First-principles data

Calculations on AcCMn in No. 129 with r2SCAN yield a net moment of 0.00 μB/atom.
With r2SCAN+U, we obtain for F5Rb2V in No. 123 a net moment of 0.00 μB/atom.
With PBE, we obtain for Al2Pt2Y in No. 129 a net moment of 0.00 μB/atom.
With r2SCANh, we obtain for CuMnO(PO4) in C2/c a net moment of 0.38 μB/atom.
With r2SCAN, we obtain for AgCeSi in No. 186 a net moment of 0.34 μB/atom.
With r2SCAN+rVV10, we obtain for CsAlTi2O6 in C2/c a net moment of 0.00 μB/atom.
With r2SCAN, we obtain for FeO5RbS in No. 29 a net moment of 0.00 μB/atom.
With r2SCAN, we obtain for Ba2O7SrZr2 in No. 36 a net moment of 0.00 μB/atom.
Calculations on Ba2F6V in No. 139 with r2SCAN+U yield a net moment of 0.00 μB/atom.
With r2SCAN, we obtain for LiCrTi2O6 in R3 a net moment of 0.00 μB/atom.
Calculations on LaRe2B2 in Fddd with r2SCAN yield a net moment of 0.00 μB/atom.
Calculations on BaGa2Se4 in P4/nbm with PBE yield a net moment of 0.00 μB/atom.